Calculated properties

## methylated amorphous SiO2 (a model of SiOCH), with 2.8 Si-CH3 and 1.4 OH per nm², inhibitor layer of HCOOH (bound by HCOOH + OH* → CHO2* + H2O), 1.45 nm² cell
rev-vdW-DF2//r2SCAN+rVV10 results
remark: r2SCAN+rVV10 missed its lab check on layers' densities and losses; another form might fill its gaps; one patch of a glass that a learned potential made; the full layer is unfavourable at 200 °C and 100 Pa; the slab may have a lower form
reaction energy per added molecule (from 0.7 to 1.4 per nm²): 0.55 eV

## an N dangling bond (backed by three Ga) near the interface of SiO2 on the polar faces of Al0.25Ga0.75N, 0.9 Å into the Al0.25Ga0.75N from interface 2, the N face, (000-1), of Al0.25Ga0.75N against SiO2, total charge 0, reaction: N• + H2 → N-H + H
HISS + transition-state theory with a kT/h prefactor results
remark: one path at one site in one model; a route with other bond changes is lower; a higher saddle may be missing; not checked against measurements
log10 of the zero-point-corrected forward rate per second (at 125 °C): -1.2
log10 of the zero-point-corrected forward rate per second (at 400 °C): 4.8
log10 of the zero-point-corrected reverse rate per second (at 125 °C): -6.6
log10 of the zero-point-corrected reverse rate per second (at 400 °C): 1.6

## interface model of monoclinic HfO2(001) on a-SiO2, O atom (bonded to 1 H at 0.97 Å and 2 Si at 1.74 to 1.75 Å; bonded to the added H; 6.3 Å into the amorphous SiO2 from the interface) at interstitial H (charge +1; 6.7 Å into the amorphous SiO2 from the interface) in a stack
HSE results
remark: one small model of the interface
intrinsic-atomic-orbital (IAO) charge of O (ground state): -0.76 e

## a free-standing (101) film of 8 cation layers cut from polar orthorhombic (Pca21) HfO2, polar axis c, with 1 × (O added as a peroxide) on each face per 36 Å² cell
one-shot HSE06 on r2SCAN+rVV10 orbitals and geometries results
remark: not checked against measurements
energy of the crystal that it was cut from relative to the bulk monoclinic (P21/c) phase: 71.9 meV per cation

## an isolated pair of neutral K and Rb atoms, lowest electronic state found
scalar-relativistic r2SCAN results
highest occupied orbital energy (2 Å apart): -2.80 eV
highest occupied orbital energy (2.2 Å apart): -2.80 eV
highest occupied orbital energy (2.4 Å apart): -2.79 eV
highest occupied orbital energy (2.6 Å apart): -2.77 eV
highest occupied orbital energy (2.8 Å apart): -2.74 eV
highest occupied orbital energy (3 Å apart): -2.71 eV

## Cu (copper) [Fm-3m], Cu vacancy at the (111) coherent twin boundary
r²SCAN results
relaxation volume (far from the fault): -3.8 Å³

## monoclinic zirconia [P2_1/c], rhenium atom occupying a zirconium lattice site, net spin 1 μB at charge -2 and 0 μB at charge -3
HSE results
remark: one charge is never the lowest (negative U); the spin is unsure
transition level above valence band (-2/-3): 4.83 eV
transition level below conduction band (-2/-3): 0.46 eV

## V_O with added F near the a-SiO2/a-InGaZnO4 interface, 1.2 Å into the amorphous InGaZnO4 from interface 2
HSE results
remark: one site in one model
net spin moment (charge state +1): 0.00 μB
length of the F atom's shortest bond, to In (charge state +1): 2.18 Å
intrinsic atomic orbital (IAO) charge of the F atom (charge state +1): -0.53 e

## wurtzite zinc oxide [P6_3mc], complex formed by a missing oxygen atom and hydrogen in an interstitial position, net spin 0 μB at charge +3 and 1 μB at charge +2, in a metastable form at charge +2
HISS results
remark: one charge is never the lowest (negative U); the pair isn't bound at some charges; this method missed its lab check
transition level above valence band (+3/+2): 2.45 eV
transition level below conduction band (+3/+2): 1.01 eV

## amorphous In-Zn oxide (In:Zn = 2:1), H on metal at an O vacancy holding two H (charge 0)
LAK on r2SCAN geometries results
remark: such values missed their lab check, which had only other elements; a learned potential made the glass; some sites aren't minima in HSE06
size of the quadrupole coupling C_Q of ²H (mean over 4 sites): 0.059 MHz
size of the quadrupole coupling C_Q of ²H (lowest of 4 sites): 0.048 MHz
size of the quadrupole coupling C_Q of ²H (highest of 4 sites): 0.078 MHz
scatter (1σ) of the size of the quadrupole coupling C_Q of ²H (over 4 sites): 0.014 MHz

## substitutional Zn at the Ta site 1.2 Å below the Si-terminated TaSi2(10-12) surface
r2SCAN+rVV10 on rescaled rev-vdW-DF2 geometries results
remark: the same calculation in rev-vdW-DF2 missed its lab check on pure metals
substitution energy (Zn taken from solid Zn, Ta returned to solid Ta): 2.00 eV
segregation energy (from the like site 4.2 Å deep, negative if this site is favored): -1.96 eV

## uncharged 180° domain wall in an SnS-type monolayer of SnTe, at +2% strain along the armchair axis with the other axis held, started between two rows, two walls per 10 cells
r2SCAN+rVV10 results
remark: not checked against measurements; the wall may be at a saddle, and functionals differ widely
wall energy (negative if stripes are preferred): 30.63 meV/Å
wall width (from the steepest gradient between rows): 12.00 Å
peak polar displacement between the walls as a share of the uniform layer's: 0.91